Q: What does r2SCAN give for the V 2p level in Ni1 V3 in Pm3̄n (reference: vanadium, in space group 229)?
A: The XPS binding energy referenced to E_F is 512.48 eV, the core-level shift is 0.38 eV, the core-level shift excluding final-state screening is 0.36 eV and the screening contribution to the core-level shift is 0.02 eV.

Q: What does r2SCAN give for Ba1 F5 Sb1 in Pbcm?
A: The highest longitudinal-optic (LO) polar mode frequency is 537 cm⁻¹.

Task: estimate the r²SCAN+rVV10 result for Ag2 Mg1 Sn1 Te4 in I4̄.
Answer: square root of the per-axis mean-square displacement (MSD) of Ag at 0 K 0.055 Å, square root of the per-axis mean-square displacement (MSD) of Mg at 0 K 0.065 Å, square root of the per-axis mean-square displacement (MSD) of Sn at 0 K 0.042 Å and square root of the per-axis mean-square displacement (MSD) of Te at 0 K 0.045 Å

Task: estimate the HSE06 with spin–orbit coupling result for electrons in Ta3Ru5B2 in P4/mbm.
Answer: Seebeck coefficient (1e+18 cm⁻³ doping, 300 K) -6 uV/K, Seebeck coefficient (1e+19 cm⁻³ doping, 300 K) -6 uV/K, Seebeck coefficient (1e+20 cm⁻³ doping, 300 K) -5 uV/K and Seebeck coefficient (1e+21 cm⁻³ doping, 300 K) -1 uV/K

Q: What does r²SCAN with spin–orbit coupling give for electrons in TlPt2Se3 in P-3m1 (remark: The undoped crystal's own electrons and holes change the coefficient by 10 μV/K or more up to 10¹⁸ per cm³ at 600 K and up to 10¹⁹ at 900 K, and the second set's often at heavier doping and lower temperature too. Those values hang on the gap, and on giving electrons and holes the same relaxation time. r2SCAN usually makes a gap too narrow. HSE06 gives these bands a gap of 0.92 eV)?
A: The maximum S²σ/τ at 300 K is 26 ×10¹⁰ W/(m K² s), the maximum S²σ/τ at 600 K is 54 ×10¹⁰ W/(m K² s) and the maximum S²σ/τ at 900 K is 71 ×10¹⁰ W/(m K² s).

Task: estimate the HSE06 result for C1 Ca1 Cs1 F1 O3 in P6̄2m.
Answer: ε_inf 2.43, optical refractive index 1.56, birefringence Δn 0.098, sub-bandgap reflectance 0.048 and electronic polarizability volume 8.72 Å³ per formula unit

Task: estimate the r2SCAN result for La4 O8 Si1 in Pnma.
Answer: mean atomic volume 15.4 A^3/atom

Task: estimate the HSE06 result for B1 Ca1 O4 Sc1 in Pnma.
Answer: ε_inf 3.17, optical refractive index 1.78, birefringence Δn 0.026, sub-bandgap reflectance 0.079 and electronic polarizability volume 8.08 Å³ per formula unit

Q: What does r²SCAN+U+rVV10 give for Br2 Cl5 Mn2 Rb3 in I4/mmm?
A: The centroid of the Rb-projected phonon DOS is 67 cm⁻¹, the centroid of the Mn-projected phonon DOS is 152 cm⁻¹, the centroid of the Br-projected phonon DOS is 83 cm⁻¹ and the centroid of the Cl-projected phonon DOS is 147 cm⁻¹.

Task: estimate the r2SCAN result for FeGa2S4 in I-42m (at 300 K).
Answer: a-axis lattice thermal conductivity 17 W/m·K, phonon thermal conductivity along b 17 W/m·K and lattice thermal conductivity along [001] 15 W/m·K

Task: estimate the r2SCAN result for Ba1 O8 P2 Si1 in C2/m.
Answer: root-mean-square displacement of barium atoms along a at 298 K 0.093 Å, RMS atomic displacement (Ba, b axis, 298 K) 0.094 Å, u_rms,∥c(Ba, 298 K) 0.075 Å, root-mean-square displacement of silicon atoms along a at 298 K 0.062 Å, RMS atomic displacement (Si, b axis, 298 K) 0.058 Å and u_rms,∥c(Si, 298 K) 0.068 Å

Task: estimate the r²SCAN+rVV10 result for Ba1 Sr2 Te3 in P3̄m1.
Answer: constant-volume specific heat capacity at 298 K 0.211 kJ/(kg K)